DFT results

| Formula | Case | Method | Remark | Result |
|---|---|---|---|---|
| amorphous multicomponent oxide with In, Ga and Zn cations in a mole ratio of 2:1:1 | Zn atom (neighbours O at 1.97, 2.01, 2.03 and 2.49 Å; H at 1.66 Å; nearest metal Zn at 3.04 Å; 1.66 Å from the defect) at an O vacancy holding two H (charge 0; as two H on metals; the missing O was bonded to 1 In, 1 Ga and 2 Zn; nearest metals In at 1.9 Å, Ga at 2.0 Å, Zn at 2.1 Å, Zn at 2.2 Å and Zn at 3.6 Å) | DFT-r2SCAN | not checked against measurements; a learned potential made the glass; with the core hole its sign may differ | initial-state ΔBE(Zn 1s) vs. the Zn mean in the defect-free film 0.47 eV; Zn 1s binding energy shift in the initial-state approximation, relative to the same atom without the defect 0.41 eV |
| otherwise hydrogen-terminated Si(001) 2x1 surface | reaction GeCl4(g) → GeCl3* + Cl* (dissociative adsorption) at neighbouring atoms of two dimers in one row (bare Ge and bare Ge), cell cross-section 2.36 nm² parallel to the surface | RPBE//r2SCAN+rVV10 | r2SCAN+rVV10 missed its lab check on barriers; a lower path may exist | energy barrier measured from the adsorbed state 0.39 eV; TS energy vs. separated reactants 0.61 eV; reverse barrier 2.31 eV; energetic span δE, max(E$_j$ − E$_i$) with state j after state i 0.61 eV |
| C40 vanadium disilicide | - | LAK | not checked against measurements | ballistic conductance per unit area across the (0001) plane 0.392 ×10¹⁵ S/m²; ballistic conductance per unit area across the (10$\bar{1}$0) plane 0.395 ×10¹⁵ S/m²; ballistic conductance per unit area across the (11$\bar{2}$0) plane 0.399 ×10¹⁵ S/m²; ballistic conductance per unit area across the (10$\bar{1}$1) plane 0.427 ×10¹⁵ S/m²; ⟨G/A⟩ in the ballistic limit, averaged over all plane normals 0.417 ×10¹⁵ S/m² |
| polar orthorhombic (Pca21) ZrO2 with In on 12.5% of the cation sites and Nb on 12.5% of the cation sites | stress-free, one quasi-random Zr24In4Nb4O64 cell, uniform polarization reversal with the polar and spacer layers swapping roles | DFT-r2SCAN | not checked against measurements | activation barrier for ferroelectric switching 32.9 meV per formula unit; energy difference between the reversed and initial states at fixed dopant positions 1.4 meV per formula unit; spontaneous polarisation along c, taken as half the switched charge 49.7 μC/cm2 |
| a free-standing (001) film of 8 cation layers cut from monoclinic (P21/c) Hf0.5Zr0.5O2 | Hf and Zr in alternate planes, with 2 H2O taken up on each face per 27 Å² cell | r2SCAN+rVV10 | not checked against measurements; sensitive to the arrangement of H | mean d(M–O_2c) on the lower-E$_{vac}$ face 2.04 angstrom; mean Bader partial charge of O with cation coordination number 2 at the lower-vacuum-level termination -1.28 e; mean d(M–O_3c) on the lower-E$_{vac}$ face 2.10 angstrom; mean Bader partial charge of O with cation coordination number 3 at the lower-vacuum-level termination -1.31 e; mean d(M–O_4c) on the lower-E$_{vac}$ face 2.21 angstrom; mean Bader partial charge of O with cation coordination number 4 at the lower-vacuum-level termination -1.35 e |
| cubic yttrium sesquioxide | N$_{O}$, ground-state structure at each charge state q | DFT-HSE06 | the supercell may bias an open shell's anisotropy; not checked against measurements | formation energy change ΔE$_{form}$ of the defect in charge state 0 for a -1.5% hydrostatic change in cell volume 41 meV; formation energy change ΔE$_{form}$ of the defect in charge state 0 for a +1.5% hydrostatic change in cell volume -40 meV; change in defect formation energy at -2% biaxial strain in the (001) plane, most favorable orientation, charge state 0 1 meV; change in defect formation energy at +2% biaxial strain in the (001) plane, most favorable orientation, charge state 0 -79 meV; change in defect formation energy at -1% strain under uniaxial stress along [110] for charge state 0, most favorable orientation -6 meV; change in defect formation energy at +1% strain under uniaxial stress along [110] for charge state 0, most favorable orientation -31 meV |
| interstitial H at the coincidence interface of RhAl(110) with O-terminated α-quartz SiO$_2$(0001) | ground-state solute site, one solute per 1.25 nm² of interface, lattice-matched at 10:6 surface cells with a 0° twist, SiO$_2$ strained by 0.9% and -1.1% | DFT-r2SCAN | an idealized interface, with no sites tried inside the SiO2; the partner has distorted | closest H-Rh separation at the solute atom 1.72 angstrom; q$_{Bader}$ of the H solute -0.16 e; atomic volume of the H solute (Voronoi) 12.8 Å³ |
| Si$_2$Cl$_6$/O-terminated TiN(111), the O filling every site of the would-be next N layer | molecularly adsorbed at 1.08 per nm² | r2SCAN+rVV10 | an idealized termination | net charge of the adsorbed species by Bader partitioning 0.02 e; adsorption-induced work function change -0.04 eV |
| hydrogenated amorphous silicon carbonitride (SiCN:H) with 39% H (modelled as Si36N22C28H54) | reaction Si-CH3 + HBr → Si-Br + CH4 of one molecule with one Si-CH3 bond, at one 1.88 Å bond picked for a low transition state, with the attacked Si bonded to 1 N and 3 C, and the leaving C to 3 H and 1 Si at angles of 106°, 112° and 116° to the bond | r2SCAN+rVV10 | this method missed its lab check on reaction energies; the glass is a bond-switching model | reaction Gibbs energy including by-product desorption to the gas phase at 25 °C and 1 bar of each gas -1.02 eV; reaction Gibbs energy including by-product desorption to the gas phase at 400 °C and 1 bar of each gas -0.99 eV; reaction Gibbs energy including by-product desorption to the gas phase at 900 °C and 1 bar of each gas -0.92 eV |
| aqueous [Au(H$_2$O)$_4$]³⁺ ion | four-coordinate square planar, total spin 0 | B3LYP-D4/C-PCM with no outer waters | - | highest harmonic frequency 3669 1/cm |
| otherwise chlorine-terminated Si(001) 2x1 surface | reaction SiH4(g) → SiH3* + H* (dissociative adsorption) at the two atoms of one dimer (bare Si and bare Si), cell cross-section 2.36 nm² parallel to the surface | transition-state theory on HSE06-D3(BJ)//r2SCAN+rVV10 | r2SCAN+rVV10 missed its lab check on barriers | log10 r (r in s⁻¹ per free site), from the gas phase at 1 Torr and 800 °C 4.5; log10 r (r in s⁻¹ per free site), from the gas phase at 1 Torr and 1000 °C 4.3; log10[k(400 °C)/s⁻¹], starting from the adsorbed state 10.5; log10[k(600 °C)/s⁻¹], starting from the adsorbed state 10.9; log10[k(800 °C)/s⁻¹], starting from the adsorbed state 11.2; log10[k(1000 °C)/s⁻¹], starting from the adsorbed state 11.4 |
| gas-phase dissociation Ru(allyl)I(CO) → RuI(CO) + allyl | - | PBE0-D3(BJ)//ωB97X-D3(BJ) | not checked against measurements; a ground state's spin is unsure | ΔE$_{diss}$(0 K) 3.22 eV |
| amorphous In-Ga-Zn oxide (In:Ga:Zn = 2:1:3) | 90 O atoms, defect-free, quenched sample 2 | DFT-r2SCAN | not checked against measurements; a learned potential made the glass | mean initial-state O 1s core-level shift (CLS) of the 6 sites with 3 In and 1 Zn nearest neighbours, relative to the mean binding energy of all O sites -0.02 eV; average initial-state O 1s XPS chemical shift from the overall mean binding energy for the 5 atoms coordinated to 1 In, 1 Ga and 1 Zn -0.15 eV; average initial-state O 1s XPS chemical shift from the overall mean binding energy for the 16 atoms coordinated to 1 In, 1 Ga and 2 Zn 0.31 eV; mean initial-state O 1s core-level shift (CLS) of the 3 sites with 1 In and 2 Zn nearest neighbours, relative to the mean binding energy of all O sites -0.39 eV; mean initial-state O 1s core-level shift (CLS) of the 14 sites with 1 In and 3 Zn nearest neighbours, relative to the mean binding energy of all O sites -0.12 eV |
| atomic H adsorbed on fluorinated rutile TiO2(110), with 5.2 terminal F and 5.2 bridging F per nm² | adsorbate loading of 0.87 per nm² | r2SCAN+rVV10 | not checked against measurements; a self-trapped state could be lower; the gap nearly closes, so it's sensitive to the cell and method; depends on the slab's thickness; the surface is metastable, as it has a lower form | E$_{ad}$ (negative values indicate attraction to the surface) -2.83 eV; adsorption energy referenced to half a gas-phase H$_2$ molecule -0.49 eV |
| non-crystalline HfO$_2$ carrying 6.7 fluorine atoms per nm² of surface | O atom (in ClMoO2; bonded to Mo, and to Hf of the surface; one of 2 alike) of reacted MoO2Cl2 (split into ClMoO2 (on Hf and O) and Cl (on Hf)), coverage = 0.84/nm2 | PBEsol ΔSCF on r2SCAN+rVV10 geometries | its lab check passed, but had no case like this; one small patch, and a learned potential made the glass; the surface is metastable, as it has a lower form; other products may be lower | BE(O 1s) relative to E$_{vac}$ of the surface prior to adsorption (single-line experimental calibration) 537.18 eV; XPS chemical shift of O 1s from the substrate component 1.40 eV |
| Al_4 cluster on the clean α-Al$_2$O$_3$(0001) surface | most favorable adsorption geometry found, cluster unreacted with the surface | rev-vdW-DF2 | the same calculation in r2SCAN+rVV10 missed its lab check | energy released per atom when isolated adatoms aggregate into the cluster (positive if exothermic) 0.30 eV; reaction energy for cluster(N) → cluster(N−1) + isolated adatom, all adsorbed 0.65 eV; E/atom above the bulk metal 0.42 eV; E$_{bind}$ per atom, free-atom reference (positive = stable) 2.93 eV; binding energy relative to separate adsorbed clusters of 2 and 2 atoms (positive if bound) 1.25 eV |